{"compound": "(010) orthorhombic CuHg2Te3 surface", "space_group": "Imm2", "method": "r²SCAN+rVV10", "vacuum work function [eV]": 5.4}
{"compound": "(30-1) monoclinic Ag5Li5Mg2 surface", "space_group": "C2/m", "method": "r²SCAN", "vacuum work function [eV]": 3.4}
{"compound": "(10-12) hexagonal AlPtSc surface", "space_group": "P63/mmc", "method": "r²SCAN", "vacuum work function [eV]": 3.8}
{"compound": "(10-1) monoclinic ISe4Te surface", "space_group": "C2/m", "method": "r²SCAN+rVV10", "vacuum work function [eV]": 5.1}
{"compound": "(301) tetragonal Al4Fe5 surface", "space_group": "I4/mmm", "method": "r²SCAN", "vacuum work function [eV]": 4.6}
{"compound": "(10-12) hexagonal C2SiZr4 surface", "space_group": "P63/mmc", "method": "r²SCAN", "vacuum work function [eV]": 3.1}
{"compound": "(110) cubic InNi4Sc surface", "space_group": "F-43m", "system": "treated as non-magnetic", "method": "r²SCAN", "vacuum work function [eV]": 4.2}
{"compound": "SrPd3Zn2", "space_group": "P6/mmm", "system": "(21-31) surface", "method": "r²SCAN", "vacuum work function [eV]": 3.7}